DFT results

According to transition-state theory on optB88-vdW//r2SCAN+rVV10, the reaction Hf(NMe2)4 → Hf(NMe2)3* + NMe2* (with further changes of bonds; Hf(NMe2)4 = tetrakis(dimethylamido)hafnium) on hydroxylated monoclinic HfO2(-111) surface with 2.3 terminal and 2.3 bridging OH groups per nm² (lateral cell area 1.31 nm², under 10 Pa of gas) (remark: r2SCAN+rVV10 missed its lab check on sticking probabilities; other bonds change too; with estimated vibrations) has a log10 of the net rate per site in s⁻¹, ignoring competing reactions (150 °C) of 4.0, a log10 of the net rate per site in s⁻¹, ignoring competing reactions (250 °C) of 4.1, a log10 of the net rate per site in s⁻¹, ignoring competing reactions (350 °C) of 4.0 and a log10 of the net rate per site in s⁻¹, ignoring competing reactions (450 °C) of 4.0.
At the RPA@PBEsol//r2SCAN+rVV10 level, AlCl3 adsorbate on 4H-SiC(0001) with a complete Si–OH termination layer (adsorbed without dissociation, 1.02/nm²) (remark: not checked against measurements; an idealized termination; counts from the monomer, though the vapour can be largely dimers) shows an adsorption energy (negative if bound) of -1.37 eV.
At the ωB97M-V//ωB97X-D3(BJ) level, the gas-phase dissociation GeCl2(NMe2)⁺ → GeCl(NMe2)⁺ + Cl (remark: not checked against measurements) shows a dissociation energy at 0 K of 2.90 eV.
At the r2SCAN with half a core hole level, an O atom (neighbours Zn at 1.93 Å (which has 5 O), In at 1.99 Å (5 O), In at 2.11 Å (6 O)) in amorphous ternary oxide containing indium and zinc in a mole ratio of 1 to 1 (defect-free, melt-quenched sample 3, broadened by 1 eV, energy scale aligned to the experimental peak of ZnO) (remark: such values missed their lab check; a learned potential made the glass) shows an onset of the O K-edge absorption (where the cross-section reaches 0.25 Mb) of 531.17 eV, a centroid of the O K-edge absorption (over 528 to 548 eV) of 538.58 eV, a peak energy of the O K-edge absorption (1st of 4 peaks) of 533.5 eV, a peak energy of the O K-edge absorption (2nd of 4 peaks) of 538.1 eV, a peak energy of the O K-edge absorption (3rd of 4 peaks) of 540.8 eV and a peak energy of the O K-edge absorption (4th of 4 peaks) of 546.4 eV.
According to RPBE ΔSCF on r2SCAN+rVV10 geometries, a Hf atom (bonded to 4 Cl, and to O of the surface) of intact adsorbed HfCl4 on O-terminated TiN(111) (1 ML of O on the sites of the next N layer, with H on one third of the O atoms) (adsorption density 1.08 nm⁻²) (remark: its lab check passed, but had no case like this; an idealized termination; its calibration, in a metal, may not carry over; less sure for a transition metal in a compound) has a core-level Hf 4f7/2 binding energy (from the Fermi level, calibrated to one measured line) of 16.66 eV.
According to r²SCAN, an O atom (bonded to 3 In and 1 Zn at 1.92 to 2.27 Å) in amorphous multicomponent oxide with In, Ga and Zn cations in a mole ratio of 2:1:2 (sample 4, generated by quenching, no defect introduced) (remark: such values missed their lab check; a learned potential made the glass) has a quadrupole coupling C_Q of ¹⁷O of 1.33 MHz and a field-gradient asymmetry η of 0.46.
According to harmonic transition-state theory on optB88-vdW//rev-vdW-DF2, RuO4* → RuO3* + O* on Ru(0001) precovered with 5.9 O/nm² (1.02 nm² of surface per periodic cell) (remark: the same calculation in rev-vdW-DF2 missed its lab check on clean surfaces' barriers; no saddle was found on the path; may be too fast, as any rise to the separated fragments isn't counted) has a log10 of the reaction probability per collision from the gas (300 °C, if the layer doesn't block it) of 0.0.
At the LDA level, monoclinic (P21/c) Hf0.5Zr0.5O2 with Pb on 6.25% of the cation sites and compensating vacancies on 3.12% of the O sites (stress-free, one quasi-random Hf15Zr15Pb2O62 cell) (remark: not checked against measurements) shows a shortest edge of the pseudocubic cell of 5.042 Å, a middle edge of the pseudocubic cell of 5.195 Å and a longest edge of the pseudocubic cell of 5.225 Å.
According to ωB97M-V//ωB97X-D3(BJ), gaseous Mo(CO)3(NH3) (name: amminetricarbonylmolybdenum) (remark: not checked against measurements) has a vertical ionization energy of 7.29 eV, a vertical electron affinity of 0.50 eV, an adiabatic electron affinity of 0.60 eV and an anion vertical detachment energy of 0.67 eV.
At the r2SCAN ΔSCF on HSE06 geometries level, an O atom (bonded to 2 Si at 1.62 to 1.65 Å with an angle of 132°; 3.1 Å from the defect's centre; 1.5 Å into the amorphous SiO2 from the interface) at a Si dangling bond (backed by three Si, a centre of the Pb family) (charge 0; spin moment 1 μB; 0.9 Å into the Si from the interface) in a stack of SiO2 on Si(001) (model 3) (remark: atoms' shifts narrowly missed their lab check; one small model of the interface; the mean of any spin-split line) shows a core-level O 1s binding-energy shift (relative to the same atom without the defect) of -0.03 eV.
At the HSE06 on r2SCAN geometries level, a Zn atom (bonded to 4 O at 1.92 to 2.02 Å) in non-crystalline InGaZnO4 (sample 4, generated by quenching, no defect introduced) (remark: such values missed their lab check; a learned potential made the glass) shows a quadrupole coupling C_Q of ⁶⁷Zn of 18.9 MHz.
At the r²SCAN level, the asymmetric 48.2° grain boundary (5 -7 1)/(-1 -1 1) (Σ15) in L12 Ni3Si (remark: not checked against measurements) shows a grain boundary energy of 1.35 J/m².
At the r²SCAN level, an O atom (bonded to 4 In; 2.63 Å from the defect) at interstitial H (charge -1; as a hydroxyl; nearest metals In at 2.6 Å, In at 2.7 Å, In at 2.8 Å, In at 2.9 Å and In at 3.0 Å) in amorphous In2O3 (remark: such values missed their lab check; a learned potential made the glass; metals trap two of the electrons, and in HSE06 such forms are almost never as stable as charge +1; includes a lasting rearrangement of the glass) shows a quadrupole coupling C_Q of ¹⁷O of -2.58 MHz and a field-gradient asymmetry η of 0.53.
At the PBE0-D4//rev-vdW-DF2 level, solid-phase Os(C5H5)2 (molecular crystal, space group Pnma, 4 formula units per primitive cell, hypothetical packing copied from the Ru analogue) (remark: the same calculation in rev-vdW-DF2 missed its lab check on differences between like compounds; melting and decomposition are ignored; this method overstates metal-organics' vapor pressures, on average over tenfold) shows a log10 of the vapor pressure in Pa (25 °C) of 0.1, a log10 of the vapor pressure in Pa (50 °C) of 1.3, a log10 of the vapor pressure in Pa (100 °C) of 3.0, a log10 of the vapor pressure in Pa (150 °C) of 4.3 and a sublimation temperature at a vapor pressure of 1 Torr of 346 K.
According to PBE0-D3(BJ)//ωB97X-D3(BJ), ion-pair production in the gas phase (e + S(O)H2 → S(O)H⁺ + H⁻ + e) (remark: not checked against measurements) has a thermochemical threshold energy at 0 K of 11.93 eV.
According to ωB97M-V//r2SCAN+rVV10, H2O adsorbed on amorphous Si3N4 (F: 4.3 nm⁻², NH: 4.3 nm⁻²) (adsorbed without dissociation, 0.86/nm²) (remark: not checked against measurements; one small patch, and a learned potential made the glass; the surface is metastable, as it has a lower form; at best metastable, as a reacted form is lower in r2SCAN+rVV10) has an adsorption energy (negative if bound) of -0.58 eV.
According to ωB97M-V with measured sublimation enthalpies, the reaction MoOCl3(g) + 8/3 SiH(CH3)3(g) → Mo(s) + 7/3 SiCl(CH3)3(g) + 1/3 SiCl2(g) + CO(g) + 17/6 H2(g) (remark: this method missed its lab check) has a reaction enthalpy at 298 K of -1.37 eV.
At the transition-state theory on rev-vdW-DF2//r2SCAN+rVV10 level, RuO4 adsorbed on a full inhibitor layer of butyltrihydroxysilane (bound by Si(nBu)(OH)3 → SiC4H11O3* + H*; 2.8 per nm²) on SiOCH model surface of methylated a-SiO2 (2.8 Si-CH3/nm², 1.4 OH/nm²) (cell footprint 1.45 nm²) (remark: not checked against measurements; one patch of a glass that a learned potential made; the slab may have a lower form; with estimated vibrations) shows a Arrhenius activation energy of molecular desorption (250 °C) of 0.31 eV, a log10 of the rate constant of molecular desorption in s⁻¹ (150 °C) of 11.7, a log10 of the rate constant of molecular desorption in s⁻¹ (250 °C) of 12.4 and a log10 of the rate constant of molecular desorption in s⁻¹ (350 °C) of 12.9.
At the r2SCAN-D4/SMD//B3LYP-D4 with no outer waters level, the reaction [SnF4(OH)2]²⁻ + HF ⇌ [SnF5(OH)]²⁻ + H2O in aqueous solution (remark: not checked against measurements, and ωB97M-V/SMD's mean absolute error on binding constants is 8.1 log units) shows a log10 of the equilibrium constant at 25 °C of 9.2.
At the LAK level, La in place of Hf in the W(001)/Hf0.5Zr0.5O2 (orthorhombic)/W(001) heterostructure (interface 1, 2.4 Å from the electrode's outermost plane, site with 6 O neighbours, 7.5×10¹³ per cm²) (remark: one site in one model; includes another atom's leaving its site; only its sign was checked against measurements) shows a shift of the electron barrier (positive if the effective work function rises) of 0.05 eV.
According to HSE06, As on Zr's site in HfZrO4 (P-1) (an ordered alloy) (remark: this method missed its lab check) has a highest stable charge of 1 e and a lowest stable charge of -1 e.
At the CCSD(T)//ωB97X-D3(BJ) level, the vapor-phase elimination of atomic Cl from AlF2Cl to give AlF2 (remark: not checked against measurements) shows a bond dissociation energy at 0 K of 5.00 eV.
At the r2SCAN+rVV10 level, the reaction phenol → OPh* + H* (by O-H scission) on amorphous Al2O3 with 7.2 OH per nm² (1.11 nm² cell) (remark: one patch of a glass that a learned potential made; the slab has a lower form) shows a length of the new H-O bond in the product of 0.98 Å and a length of the new O-Al bond in the product of 1.76 Å.
According to PBE0-D3(BJ)//ωB97X-D3(BJ), the gas-phase dissociative electron attachment e⁻ + SiH3O → SiH3 + O⁻ (parent molecule: siloxy radical) (remark: not checked against measurements) has a thermochemical threshold energy at 0 K of 3.11 eV.